{"compound": "AgMn3F8", "space_group": "P-1", "method": "r²SCAN+U", "net spin moment [μB/atom]": 0.0}
{"compound": "Ta2PtSn3", "space_group": "Pmma, #51", "method": "r²SCAN", "remark": "the magnetic order is undecided", "net spin moment [μB/atom]": 0.0}
{"compound": "NaSrCd2GeBi", "space_group": "P3m1, #156", "method": "r²SCAN+rVV10", "net spin moment [μB/atom]": 0.0}
{"compound": "ZrCo3Ge3", "space_group": "R-3m, #166", "method": "r²SCAN", "remark": "the magnetic order is undecided", "net spin moment [μB/atom]": 0.1}
{"compound": "NaZnP", "space_group": "P63/mmc", "method": "r²SCAN", "net spin moment [μB/atom]": 0.0}
{"compound": "BiPtO4", "space_group": "P-1, #2", "method": "r²SCAN+rVV10", "net spin moment [μB/atom]": 0.0}
{"compound": "Sc3WN5", "space_group": "I-4m2, #119", "method": "r²SCAN", "net spin moment [μB/atom]": 0.0}
{"compound": "NiBSb2", "space_group": "Cmcm, #63", "method": "r²SCAN+rVV10", "net spin moment [μB/atom]": 0.0}
{"compound": "Mg2InSbN4", "space_group": "Pmn21", "method": "r²SCANh", "net spin moment [μB/atom]": 0.0}
{"compound": "Fe2Cr2O9", "space_group": "P-1, #2", "method": "r²SCAN+U+rVV10", "net spin moment [μB/atom]": 0.0}
{"compound": "NbRh4Si2", "space_group": "P42/mnm", "method": "r²SCAN", "net spin moment [μB/atom]": 0.0}
{"compound": "CoThCl6", "space_group": "P2/c, #13", "method": "r²SCAN+U+rVV10", "remark": "the magnetic order is undecided", "net spin moment [μB/atom]": 0.0}
{"compound": "AuCrO2", "space_group": "R-3m, #166", "method": "r²SCAN+U+rVV10", "net spin moment [μB/atom]": 0.0}
{"compound": "Zr3Mn3GaSn4", "space_group": "P63/mmc, #194", "method": "r²SCAN", "remark": "the magnetic order is undecided", "net spin moment [μB/atom]": 0.9}
{"compound": "Mg4HfN4", "space_group": "R-3m", "method": "r²SCAN", "net spin moment [μB/atom]": 0.0}
{"compound": "PbGe2O6", "space_group": "P321", "method": "r²SCAN", "net spin moment [μB/atom]": 0.0}